DFT results

According to DFT (PBEsol), IIn in Cmcm (-0.8% uniaxial strain along [010]) has an E_strain of 0.248 meV/atom and a σ (uniaxial, tension positive) of -0.284 GPa.
According to DFT-LDA, Cd2S3Se2Zn3 in R3m (+1.5% uniaxial strain along [0001]) has an E_strain of 1.518 meV/atom and a σ (uniaxial, tension positive) of 1.459 GPa.
At the PET-MAD-S 1.6 (machine-learned potential) level, ClCsIK in R3m (+3.38% shear strain between [1-100] and [0001]) shows an E_strain of 1.727 meV/atom and a tangential stress of 0.391 GPa.
According to PBE+D3(BJ), A-La2O3 (+2% uniaxial strain along [0001], other dimensions held) has an E_strain of 2.728 meV/atom and a σ (uniaxial, tension positive) of 2.553 GPa.
At the DFT (PBEsol) level, C4NbTi3 in Pmmm (-2.4% biaxial strain in the (001) plane) shows an E_strain of 24.99 meV/atom and an avg. in-plane stress (+ = tension) of -16.20 GPa.
At the DFT (PBEsol) level, NaLi2F3 in P2/m (-1% biaxial strain in the (010) plane) shows an E_strain of 1.147 meV/atom and an avg. in-plane stress (+ = tension) of -1.339 GPa.
At the DFT (PBE) level, AgBr2In in P-3m1 (+3% biaxial strain in the (0001) plane) shows an E_strain of 4.176 meV/atom and an avg. in-plane stress (+ = tension) of 0.784 GPa.
According to GFN1-xTB (tight binding), Mo2SSe3 in P-6m2 (+1.5% biaxial strain in the (0001) plane) (remark: doubtful: it relaxed to a cell whose proportions differ from the given one's by over 8%) has an E_strain of 4.309 meV/atom and an avg. in-plane stress (+ = tension) of 2.286 GPa.
According to EAM (force field), FeNi3 in I4/mmm (+1.5% uniaxial strain along [110], other dimensions held) has an E_strain of 3.839 meV/atom and a σ (uniaxial, tension positive) of 7.337 GPa.
According to SevenNet-l3i5 (machine-learned potential), MoN2W in Pmm2 (-0.75% uniaxial strain along [010]) has an E_strain of 0.760 meV/atom and a σ (uniaxial, tension positive) of -3.135 GPa.
According to GFN1-xTB (tight binding), alpha-Ga2O3 (-1.5% uniaxial strain along [1-100]) has an E_strain of 1.028 meV/atom and a σ (uniaxial, tension positive) of -2.237 GPa.
According to BKS (force field), SiO2 in Fddd (+1% biaxial strain in the (001) plane) has an E_strain of 1.197 meV/atom and an avg. in-plane stress (+ = tension) of 1.396 GPa.
According to BLYP, C14 TiZn2 in P63/mmc (-3% biaxial strain in the (0001) plane) has an E_strain of 20.30 meV/atom and an avg. in-plane stress (+ = tension) of -7.430 GPa.
According to EAM (force field), CsCl-type CuZr (+3% biaxial strain in the (111) plane, other dimensions held) has an E_strain of 25.24 meV/atom and an avg. in-plane stress (+ = tension) of 7.537 GPa.
At the DFT (PBE) level, C2Na2Pd in P-3m1 (-1% biaxial strain in the (0001) plane) shows an E_strain of 1.264 meV/atom and an avg. in-plane stress (+ = tension) of -0.673 GPa.
At the EAM (force field) level, Au3Pt4 in R3m (+1% uniaxial strain along [0001]) shows an E_strain of 0.759 meV/atom and a σ (uniaxial, tension positive) of 1.438 GPa.
According to WC, B1 CaTe (+2% uniaxial strain along [001], other dimensions held) has an E_strain of 3.338 meV/atom and a σ (uniaxial, tension positive) of 1.653 GPa.
At the r2SCAN meta-GGA level, cubic F6K2Si in Fm-3m (+3% biaxial strain in the (001) plane) shows an E_strain of 3.076 meV/atom and an avg. in-plane stress (+ = tension) of 1.095 GPa.
According to MACE-MPA-0 (machine-learned potential), NiSi4Ti2W in Pm (-2% biaxial strain in the (100) plane) has an E_strain of 7.671 meV/atom and an avg. in-plane stress (+ = tension) of -4.424 GPa.
According to PET-OMat-S (machine-learned potential), O5TaV in C2/m (+2% biaxial strain in the (001) plane, other dimensions held) has an E_strain of 10.71 meV/atom and an avg. in-plane stress (+ = tension) of 4.897 GPa.
According to Stillinger-Weber (force field), Cd4SeTe3 in Cm (+1.2% biaxial strain in the (100) plane) has an E_strain of 2.508 meV/atom and an avg. in-plane stress (+ = tension) of 1.033 GPa.
According to PBE+D3(BJ), Mo2NbS8W in P3m1 (+2% biaxial strain in the (0001) plane, other dimensions held) has an E_strain of 11.11 meV/atom and an avg. in-plane stress (+ = tension) of 5.141 GPa.
At the GFN1-xTB (tight binding) level, Al4P3Sb in P-43m (-1% uniaxial strain along [001]) shows an E_strain of 0.386 meV/atom and a σ (uniaxial, tension positive) of -0.557 GPa.
At the MACE-MPA-0 (machine-learned potential) level, GeO8Si2Sn in C2 (+3.6% biaxial strain in the (001) plane) shows an E_strain of 6.568 meV/atom and an avg. in-plane stress (+ = tension) of 1.698 GPa.
According to DFT (PBE), HfO8Zr3 in P1 (-4.5% biaxial strain in the (001) plane, other dimensions held) has an E_strain of 81.49 meV/atom and an avg. in-plane stress (+ = tension) of -24.47 GPa.
At the DFT (PBEsol) level, N8PbSi5 in R-3m (+4.5% biaxial strain in the (0001) plane) shows an E_strain of 66.85 meV/atom and an avg. in-plane stress (+ = tension) of 23.37 GPa.
According to r2SCAN meta-GGA, HfTiZr2O8 in P-1 (-3% biaxial strain in the (001) plane) has an E_strain of 26.59 meV/atom and an avg. in-plane stress (+ = tension) of -11.80 GPa.
At the GFN1-xTB (tight binding) level, AlGaIn2N4 in P3m1 (-1.6% biaxial strain in the (0001) plane) shows an E_strain of 3.879 meV/atom and an avg. in-plane stress (+ = tension) of -2.677 GPa.
At the PET-OMAD-S (machine-learned potential) level, NaZnP in P4/nmm (+3% uniaxial strain along [001], other dimensions held) shows an E_strain of 3.337 meV/atom and a σ (uniaxial, tension positive) of 1.808 GPa.
According to DFT (PBE), Ba2NbO6Y in Fm-3m (+3.6% shear strain between [110] and [001]) has an E_strain of 4.210 meV/atom and a tangential stress of 2.431 GPa.
At the MACE-MPA-0 (machine-learned potential) level, AgMnO2 in Cmcm (+2% biaxial strain in the (001) plane) shows an E_strain of 6.103 meV/atom and an avg. in-plane stress (+ = tension) of 3.510 GPa.
At the SevenNet-0 (machine-learned potential) level, O6RuSr2Zr in C2/m (-2.4% uniaxial strain along [001]) shows an E_strain of 4.181 meV/atom and a σ (uniaxial, tension positive) of -4.077 GPa.